Computed values

| Compound | Case | Theory | Remark | Result |
|---|---|---|---|---|
| gas-phase electron-impact dissociative ionization ZrFCl₂ + e⁻ → Cl⁺ + ZrFCl + 2e⁻ | - | PBE0-D3(BJ)//ωB97X-D3(BJ) | not checked against measurements | thermodynamic energy threshold E_thr at 0 K 18.26 eV |
| hydrogen-terminated Si(111) surface with one H atom bonded to each topmost Si | reaction Si-H* + BCl3 → Si-BCl2* + HCl (ligand exchange on a hydrogen-ended surface), simulation box cross-sectional area: 1.15 nm2 | r2SCAN+rVV10 | its k-points omit Γ, so the gap may be too wide | ε_HOMO of the starting slab relative to the vacuum level -5.05 eV; E_LUMO of the slab vs. vacuum (before the step) -3.62 eV; slab HOMO energy vs. vacuum after reaction (any gas-phase product removed) -5.16 eV |